Computed values

* Ge₂SSe₂Sn in P3m1, (112̄0) surface plane, 5.9 Å film: GGA-PBEsol mean distance to the nearest neighbour 2.480 Å, distance between the film's outermost nuclei 4.010 Å, shortest distance between two atoms 2.344 Å
* InGaAlAs3 in P3m1, neutral In-on-As antisite (next to 1 Al and 3 In), 24-atom cell, from the pure elements: PET-MAD-S 1.6 (machine-learned potential) formation energy 2.7 eV
* Te₅Zr, atomically thin sheet: HSE (remark: doubtful: the step to a band edge, which was taken from another method's bands, may not hold here) calculated band gap 0.0 eV
* monoclinic HfO₂, (001) surface plane, 10.6 Å film: GGA-PBE mean distance to the nearest neighbour 2.005 Å, distance between the film's outermost nuclei 10.03 Å, shortest distance between two atoms 1.974 Å
* CaZn2As2 in P-3m1, (10-11) surface, 12.9 Å film: revPBE electron affinity 3.7 eV
* Pt₄SSe₃Te₄, atomically thin sheet: r²SCAN (remark: doubtful) electron effective mass 2.14 electron masses
* Ti in P6/mmm, (101̄0) surface plane, 5.1 Å film: r²SCAN density of states within about 0.2 eV of the Fermi level 1.668 states/eV per atom
* Rh2GeSi in Pmn21, (100) surface, 9.6 Å film: GGA-PBE surface energy 1.5 J/m²
* AsGa, (110) surface plane, 12.2 Å film: LDA calculated smallest direct gap 0.706 eV; vs observed: bulk AsGa (cubic, F-43m): band gap 1.42 eV (direct)
* PtS₂ in P3̄m1, atomically thin sheet, 3 layers: GGA-PBE electron affinity 4.8 eV
* AuCdSn₈ in C222, (010) surface plane, 17.7 Å film: MACE-MPA-0 (machine-learned potential) surface energy 0.4 J/m²
* GeSb2Te4 in R3m: HSE (remark: doubtful: the step to a band edge, which was taken from another method's bands, may not hold here) calculated smallest direct gap 0.317 eV